DFT results

compound & system & theory & remark & initial-state adsorption energy E$_{ad}$ (negative for binding) [eV] & energy of the product state with respect to the non-interacting reactants [eV] \\
\hline
Ge(100)-2×1 with the dangling bond of every dimer atom saturated by one H & etch step (*Ge)2(*GeH)GeH + HF(g) → (*Ge)2GeHF + *GeH2 (HF breaking the Ge-Ge dimer bond), 1.28 nm² surface cell & rev-vdW-DF2//r2SCAN+rVV10 & not checked against measurements & -0.15 & -0.27 \\